First-principles data

Sb-for-Sn substitution in a freestanding 1T-phase SnS2 monolayer was studied in HSE (remark: such values missed their lab check), where its transition level above valence band (+1/0) equals 1.45 eV, its transition level below conduction band (+1/0) equals 1.08 eV, its transition level relative to the vacuum level (+1/0) equals -5.99 eV, its transition level above valence band (0/-1) equals 2.00 eV, its transition level below conduction band (0/-1) equals 0.52 eV and its transition level relative to the vacuum level (0/-1) equals -5.44 eV.
Within DD-RSH-CAM, a chromium interstitial (Cr_i) in magnesia (MgO) (remark: a lower state may be missing; this method missed its lab check) is found to have a lowest stable charge of 0.00 e.
A rhodium interstitial (Rh_i) in m-hafnia (charge -1, atom: Rh with 4 O at 2.02 to 2.50 Å and 5 Hf at 2.55 to 2.83 Å, part of the defect) was studied in PBEsol ΔSCF on r²SCAN geometries (remark: such values missed their lab check, which had only other elements), where its core-level Rh 3d binding-energy shift (relative to Rh on Hf's site at charge -1) equals -3.14 eV.
Within r²SCAN+rVV10, one Au adatom on free-standing monolayer 1H-MoS2 with one Mo replaced by Nb (adatom binding site, substrate supercell of 81 atoms) is found to have a highest filled level relative to the vacuum (on the atom's side) of -5.76 eV and a lowest empty level relative to the vacuum (on the atom's side) of -4.89 eV.
inward C diffusion at Rh(111) (1.8 C/nm², most stable site at depth ≤ 2.15 Å → most stable site at 2.15–4.3 Å depth) was studied in rev-vdW-DF2 + harmonic transition-state theory, where its log10 of the rate constant in s⁻¹ (200 °C) equals -15.1, its log10 of the rate constant in s⁻¹ (300 °C) equals -10.2 and its log10 of the rate constant in s⁻¹ (400 °C) equals -6.8.
Within rev-vdW-DF2, SiHI(ads) → SiH(ads) + I(ads) on Si-terminated NbSi2(10-12) (remark: the saddle is mainly another motion than the bond's breaking) is found to have a Si-I distance in the transition state (breaking bond) of 2.63 Å, a magnitude of the transition state's imaginary frequency (rigid slab) of 10 cm-1, a net Bader charge on the adsorbate in the transition state of -0.23 e and a zero-point correction to the forward barrier of 0.01 eV.
Within r²SCAN + transition-state theory with r²SCAN vibrations, zirconium disilicide (ZrSi2) (space group Cmcm) (no deviation from stoichiometry) (remark: this method missed its lab check on diffusion in compounds; a lower path may exist) is found to have a Arrhenius activation energy at 300 °C of the net-transport (not tracer) diffusivity of whole formula units (along c) of 4.70 eV, a log10 of the net-transport (not tracer) diffusivity of whole formula units in cm²/s at 100 °C (along c) of -62.3, a log10 of the net-transport (not tracer) diffusivity of whole formula units in cm²/s at 300 °C (along c) of -40.1, a log10 of the net-transport (not tracer) diffusivity of whole formula units in cm²/s at 400 °C (along c) of -34.0, a prefactor of the net-transport (not tracer) diffusivity of whole formula units (along c) of 10 cm²/s and an activation volume of the net-transport (not tracer) diffusivity of whole formula units (along c) of 1.47 atomic volumes.
perovskite SrTiO3 ((001) film at 0% biaxial strain, space group Cc) was studied in GGA-PBEsol (remark: not checked against measurements; its symmetry isn't settled), where its lowest zone-center optical phonon (20-atom cell, no LO-TO splitting) equals 26 cm-1 and its highest zone-center optical phonon (20-atom cell, no LO-TO splitting) equals 822 cm-1.
Within optB88-vdW//PBE0-D3(BJ), the gas-phase reaction Al(CH3CH(CH2)CH3)2(dmap) → Al(CH3NCH2CH(CH3)O)(CH3CH(CH2)CH3)2 + CH3 (dmap: 1-dimethylamino-2-propoxide) (remark: not checked against measurements) is found to have a reaction enthalpy at 298 K of 285.8 kJ/mol.
An O atom (bonded to 2 In and 2 Zn at 1.95 to 2.18 Å) in amorphous In-Zn oxide (In:Zn = 1:1) (defect-free, quenched sample 4) was studied in LAK on r²SCAN geometries (remark: such values missed their lab check; a learned potential made the glass; the sign means little, as η is near 1), where its quadrupole coupling C_Q of ¹⁷O equals -1.47 MHz.
Within ωB97M-V//ωB97X-D3(BJ), the gas-phase ion-pair formation e⁻ + AlF → Al⁺ + F⁻ + e⁻ (remark: not checked against measurements) is found to have a thermochemical threshold energy at 0 K of 9.34 eV.
The gallium self-interstitial (Ga_i) in gallium(III) phosphide (GaP) (charge +1, atom: Ga with 4 P at 2.30 to 2.46 Å and 1 Ga at 2.57 Å, bonded to the defect's own Ga) was studied in HSE06 ΔSCF on r²SCAN geometries (remark: such values missed their lab check, which had only other elements), where its core-level Ga 2p binding-energy shift (relative to the perfect crystal) equals 0.49 eV.
Within B3LYP-D4/C-PCM, the second intermediate in the aqueous cleavage of the Si-O bond of Si(OSiH3)F2-OSiH3 (a cluster model of SiO2) by water (helped by H3PO4) (3 further explicit waters, etchant at 1 mol/L, associative path; at this point: adduct) is found to have a Si-O distance (bond to the leaving group) of 1.668 Å.
Chlorine hopping between interstitial positions in ruthenium metal (Ru) (space group P6_3/mmc) was studied in RPBE on rescaled r²SCAN geometries (remark: not checked against measurements; the small cell strains the interstitial, raising its energy; the small cell strains the saddle, raising its energy), where its migration barrier for diffusion in three dimensions (without zero-point energy) equals 0.83 eV and its migration barrier for diffusion in three dimensions (with zero-point energy from r2SCAN) equals 0.82 eV.
V_O defect in the interface region of a-HfO2 on a-In2O3 (5.5 Å into the amorphous HfO2 from interface 2, total charge +1, reaction: H in the O vacancy → the vacancy + H on a nearby anion) was studied in r²SCAN (remark: one path at one site in one model; may include a change elsewhere in the stack; only H's modes are counted; not checked against measurements), where its zero-point correction to the forward barrier (with hydrogen) equals -0.068 eV, its zero-point correction to the forward barrier (with deuterium) equals -0.048 eV, its zero-point correction to the reverse barrier (with hydrogen) equals -0.201 eV, its zero-point correction to the reverse barrier (with deuterium) equals -0.142 eV, its zero-point correction to the reaction energy (with hydrogen) equals 0.133 eV and its zero-point correction to the reaction energy (with deuterium) equals 0.094 eV.
Within r²SCAN, an α-In2Se3-type monolayer of In2S3 (at -4% biaxial strain, relaxed from a polar start, fourfold metal below and sixfold above) (remark: not checked against measurements; another form is lower than the polar one) is found to have a valence band maximum relative to the vacuum above of -7.153 eV and a conduction band minimum relative to the vacuum above of -5.508 eV.
Within HSE06-D3(BJ)//r²SCAN+rVV10, butanal adsorbed on native copper oxide modeled as Cu2O(100) with 5.6 bridging OH nm⁻² (1.43 nm² of surface per supercell) (remark: not checked against measurements) is found to have a molecular adsorption energy (negative if bound) of -0.75 eV.
Within r²SCAN, an O atom (bonded to 2 In and 2 Zn; 2.48 Å from the defect) at an O vacancy holding two H (charge 0; as two H on metals; the missing O was bonded to 4 In; nearest metals In at 2.1 Å, In at 2.2 Å, In at 2.7 Å, In at 3.0 Å and In at 3.5 Å) in a-InZnO (In:Zn = 2:1) (remark: such values missed their lab check; a learned potential made the glass; the structure isn't a minimum in HSE06) is found to have a quadrupole coupling C_Q of ¹⁷O of -2.76 MHz and a field-gradient asymmetry η of 0.39.
initially bare α-Al2O3(0001), after replacing 7.3 O per nm² by 2 Cl each (1.37 nm² cell) was studied in r²SCAN+rVV10 (remark: a rebuilt layer, which a real surface needn't reach), where its mean Bader charge (added Cl bonded to 2 Al) equals -0.84 e and its mean Cl-Al bond length (added Cl bonded to 2 Al) equals 2.314 Å.
polar orthorhombic (Pca21) Hf0.5Zr0.5O2 with Ce on 12.5% of the cation sites ((111) film at +2% biaxial strain, one quasi-random Hf14Zr14Ce4O64 cell) was studied in r²SCAN (remark: not checked against measurements), where its lattice constant a equals 5.351 Å, its lattice constant b equals 5.150 Å and its lattice constant c equals 5.172 Å.
C6H6 on Si-terminated C54 TiSi2(111) with 18.4 preadsorbed Si atoms per nm² (slab area 1.36 × 10⁻¹⁴ cm² per cell) was studied in r²SCAN+rVV10//rev-vdW-DF2 (remark: the same calculation in rev-vdW-DF2 missed its lab check on clean surfaces; the surface itself rearranges; the layer rearranges into a lower form than its reference; an adsorbed state may be short-lived; the layer is metastable), where its adsorption energy (negative if bound) equals -0.81 eV.
Within transition-state theory on rev-vdW-DF2//r²SCAN+rVV10, triethylaluminium adsorbed on a full inhibitor layer of aniline (bound by aniline → C6H6N* + ½ H2; 2.0 per nm²) on clean W(110) surface (in-plane cell area 1.48 nm², pressure of the gas 10 Pa) (remark: not checked against measurements; the inhibitors move aside, over an unknown barrier; with estimated vibrations) is found to have a log10 of the equilibrium fractional coverage by the intact molecule, ignoring reactions (250 °C) of 0.0.
A copper substitutional on yttrium (Cu_Y) in C-type yttria (substitutional site 8a, coordination number 6 with O ligands, mean bond length at the site 2.28 Å) was studied in G0W0@r²SCAN + r²SCAN relaxation energies (remark: less sure for a partly filled d or f shell; the host's gap may be too narrow; not converged with the cell's size; not checked against measurements), where its transition level above valence band (-1/-2) equals 3.74 eV.
The initial uptake of (cyclopentadienyl)tris(dimethylamido)hafnium after the inhibitor trichloro(propyl)silane (100 Pa; a layer with a one-molecule gap in each cell wherever it stays) on bare W(110) versus amorphous SiO2 with 4.1 OH per nm² (precursor at 10 Pa) was studied in transition-state theory on rev-vdW-DF2//r²SCAN+rVV10 (no better than guessing on published processes) (remark: this method missed its lab check on sticking probabilities; first steps on ideal surfaces, not a film's selectivity; one patch of a glass that a learned potential made; the slab has a lower form; this approach missed its lab check on selectivity; uptake on W(110) is rough), where its log10 of the uptake rate on W(110) over that on SiO2 (150 °C) equals 0.0 and its log10 of the uptake rate on W(110) over that on SiO2 (250 °C) equals 0.0.
S-doped stepped Mo(321) (one dopant atom on the Mo site 4.0 Å below the surface) was studied in rev-vdW-DF2, where its height of S above the clean surface's top atoms equals -4.00 Å, its displacement of S from the lattice site equals 0.25 Å, its distance from S to the nearest Mo equals 2.51 Å, its Bader charge of S equals -0.93 e and its largest displacement of a host atom equals 0.13 Å.
an O vacancy in amorphous In-Ga-Zn oxide (In:Ga:Zn = 2:1:3) (mean over samples) was studied in HISS + transition-state theory with r²SCAN prefactors (remark: a learned potential made the glass; not checked against measurements), where its log10 of the defect's diffusivity in cm²/s (at 100 °C, Fermi level at the conduction band minimum, with trapping at charge 0) equals -22.4, its log10 of the defect's diffusivity in cm²/s (at 200 °C, Fermi level at the conduction band minimum, with trapping at charge 0) equals -18.0, its log10 of the defect's diffusivity in cm²/s (at 300 °C, Fermi level at the conduction band minimum, with trapping at charge 0) equals -15.1 and its log10 of the defect's diffusivity in cm²/s (at 400 °C, Fermi level at the conduction band minimum, with trapping at charge 0) equals -13.0.
CH3 on Al-terminated RuAl(100) was studied in optB88-vdW//rev-vdW-DF2 (remark: the same calculation in rev-vdW-DF2 missed its lab check), where its adsorption energy (negative if bound) equals -2.38 eV and its formation energy (against CH4(g) and H2(g)) equals 0.03 eV.
Within CCSD(T)//ωB97X-D3(BJ), the gas-phase dissociative ionization e⁻ + GeHMeCl → GeMeCl + H⁺ + 2 e⁻ (remark: not checked against measurements) is found to have a thermochemical threshold energy at 0 K of 15.44 eV.
Within LDA, polar orthorhombic (Pca21) ZrO2 with Al on 6.25% of the cation sites and Ta on 6.25% of the cation sites (zero pressure, one Zr28Al2Ta2O64 SQS) (remark: not checked against measurements) is found to have a mean optical permittivity of 5.45.
Within r²SCAN, a vacancy–boron defect pair (V_N–B_Al) in aluminum nitride (AlN) (net charge +3 e) is found to have a Bader charge of Al (mean over 2 atoms 3.5 Å from the defect's centre) of 2.40 e, a Bader charge of Al (mean over 2 atoms 3.7 Å from the defect's centre) of 2.40 e and a Bader charge of N (one atom 5.3 Å from the defect's centre) of -2.43 e.
Within rev-vdW-DF2//r²SCAN+rVV10, the reaction SiH3* + H* → SiH2* + H2(g) (elimination from an adsorbed fragment; the group's H leaves with the other site's H, and its Si atom bonds to that site) at an atom of a step's edge and a top atom bonded to it (Si-SiH3 and C-H) on H-precovered 4H-SiC(000-1) surface with bilayer steps, bare only where the reaction needs open sites (slab model with a 2.62 nm² lateral cell) (remark: not checked against measurements) is found to have an activation barrier of 3.66 eV and a reverse barrier (from the adsorbed products) of 1.73 eV.
Within r²SCAN, an O vacancy in amorphous In-Ga-Zn oxide (In:Ga:Zn = 5:1:3) (mean over sites, Fermi level at the conduction band minimum, against ½O2) (remark: a learned potential made the glass; not checked against measurements) is found to have a formation energy (charge +2) of 2.39 eV.